{"formula": "NbHf2CN2", "sg": "I4mm", "case": "(110) face, 4.5 Å film", "xc": "MACE-MPA-0 (machine-learned potential)", "specific surface energy [J m-2]": 1.6}